transition-state theory on optB88-vdW//r²SCAN+rVV10 gives dicarbonyl(methylcyclopentadienyl)(nitrosyl)molybdenum adsorbed on a full inhibitor layer of acetylacetone (enol) (bound by Hacac → C5H7O2* + ½ H2; 2.7 per nm²), less one molecule per cell, on clean W(110) surface (supercell area 1.48 nm², p$_{gas}$ = 10 Pa) (remark: not checked against measurements; the adsorbed molecule has taken so much charge that it has all but reacted; with estimated vibrations) a log10 of the equilibrium fractional coverage by the intact molecule, ignoring reactions (250 °C) of 0.0.

r²SCAN-D4//ωB97X-D3(BJ) predicts that gas-phase negative ion formation via e⁻ + SnF$_{2}$Br$_{2}$ → SnFBr$_{2}$⁻ + F (remark: not checked against measurements) has a thermochemical threshold energy at 0 K of 0.56 eV.